DFT results

r2SCAN predicts that 3R-CuYO$_{2}$ (species: O2, start: crystal) has a first-step gravimetric O$_{2}$ capacity of 4.3 %.

r2SCAN gives HgAs$_{2}$S$_{4}$ (C2, No. 5) a first-step gravimetric O$_{2}$ capacity of 10.0 %.

r2SCAN gives HgSeS$_{3}$ (P3$_{1}$, No. 144) a first-step gravimetric O$_{2}$ capacity of 29.8 %.

r2SCAN+rVV10 predicts that InCuSe$_{2}$ (P3m1, No. 156) has a first-step gravimetric O$_{2}$ capacity of 7.1 %.